In8CdCu7Te16 (I-4) by HSEsol => theoretical bandgap energy 0.0 eV
Hf2SiAs2Te (P-4m2) by r²SCAN => theoretical bandgap energy 0.0 eV